Calculated properties

We ran r2SCAN on RuMg$_{3}$Y (space group P2$_{1}$/m, #11) and found that its volume is 22 Å³/atom.

We ran r2SCAN on NbTaSi$_{2}$As$_{2}$ (space group P4mm, #99) and found that its volume is 16 Å³/atom.

We ran r2SCAN on Nb3Ir4Zn (space group P4/mmm) and found that its volume is 15 Å³/atom.

When Ag8ZnGa2 (space group C2/m) is calculated with r2SCAN, the volume is 17 Å³/atom.

When MnAu8In2 (space group C2/m) is calculated with r2SCAN, the volume is 18 Å³/atom.

When Bi$_{2}$CdBaCs$_{2}$ (space group Pmc2$_{1}$, #26) is calculated with r2SCAN+rVV10, the volume is 41 Å³/atom.

We ran r2SCAN on PtRh$_{2}$W$_{2}$ (space group C2/c, #15) and found that its volume is 15 Å³/atom.

When Fr2PbBi2 (space group C2/m) is calculated with r2SCAN+rVV10, the volume is 45 Å³/atom.